First-principles data

beta-PbO$_2$ (P4$_2$/mnm), shells: O 2p by PBEsol-1/2 on O 2p → direct-gap offset E$_g$,dir − E$_g$ from PBEsol-1/2 on the oxygen 2p shell 0.00 eV